At the HSE06 level, ScAgTiSe4 (Imma, orthorhombic) shows a theoretical VBM–CBM gap of 0.36 eV. According to PBEsol, Sr2InBi5 (Cmmm, orthorhombic) has a formation energy per atom of -0.47 eV atom⁻¹. According to HSE06, CaPt6B2 (P6/mmm, hexagonal) has a formation energy per atom of -0.69 eV atom⁻¹. According to HSE06, calcium fluosilicate (R-3, rhombohedral) (+2% strain along [0001], no Poisson relaxation) has an onset of the high-absorption region (α ≥ 10/μm) of 10.94 eV, a 589 nm reflectivity of 1.650 %, a n(589 nm) of 1.295, an imaginary part of the refractive index at 589 nm of 0.000, a n(193 nm) of 1.331 and an imaginary part of the refractive index at 193 nm of 0.000. At the PET-OMAD-S (machine-learned potential) level, Be2Sn2P3Sb (C2) (remark: without LO-TO splitting) shows a highest Γ-point phonon frequency of 580 cm-1. At the PET-OMat-S (machine-learned potential) level, Pd2AgSb (P4/mmm, tetragonal) (remark: doubtful: it relaxed to a cell whose proportions differ from the given one's by over 8%) shows an atomic volume of 17.6 Å³ per atom. According to r2SCAN, Nb8Ni (I4/mmm, tetragonal) has an atomic volume of 17.2 Å³ per atom. According to PBEsol, Be3Zn3SeTe5 (P3m1, trigonal) has a theoretical E_g (direct) of 0.971 eV. According to PBEsol, PbZnTe2 (R-3m, rhombohedral) (at 1.5 GPa) has a DOS within ~0.2 eV of E_F of 0.232 states/eV per atom and a ⟨v_F⟩ of 6.335 10⁵ m/s. According to SCAN, TaZn7 (Fm-3m) (+3% uniaxial strain along [111]) has a DOS within ~0.2 eV of E_F of 0.250 states/eV per atom. At the PBEsol level, IrCo2Ni8 (C2/m) (-3% uniaxial strain along [010]) shows an atomic volume of 10.7 Å³ per atom. At the PET-OMat-S (machine-learned potential) level, Ti3Ag2Al (P4/mmm, tetragonal) shows an incompressibility of 105 GPa. At the rVV10 level, alpha-plumbous oxide (P4/nmm, tetragonal) (+2% strain along [100], no Poisson relaxation) (remark: doubtful) shows a directionally averaged hole effective mass (harmonic mean) of 2.345 m0. According to r²SCAN+D3(BJ), C13H10N4O5 (C2) (remark: doubtful) has a directionally averaged hole effective mass (harmonic mean) of 3.640 m0. At the vdW-DF-cx level, PSF3 (Pmn21) shows a directionally averaged hole effective mass (harmonic mean) of 2.422 m0. According to r2SCAN, V2IrRh (Cmmm) (+3.6% shear strain between [100] and [001]) has a DOS within ~0.2 eV of E_F of 0.549 states/eV per atom, an E_strained − E_unstrained of 4.191 meV/atom and a tangential stress of 2.749 GPa.